Calculated properties

scandium phosphate (I-4, tetragonal), (100) surface, film 5.7 angstroms in thickness
functional: r2SCAN
ionization energy: 8.07 eV

Sn3V2O8 (C2, monoclinic), freestanding sheet, 3-layer stack
functional: rev-vdW-DF2
average electron effective mass: 2.54 m0

Zn3S2Se (P3m1, trigonal), (11-20) surface, film 7.7 angstroms in thickness
functional: PBEsol
E_vac − E_CBM: 3.66 eV

orthorhombic platinum silicide (Pnma, orthorhombic), (100) surface, film 5.6 angstroms in thickness
functional: revPBE
D(E) averaged from about 0.2 eV below to about 0.2 eV above E_F: 0.567 states/eV per atom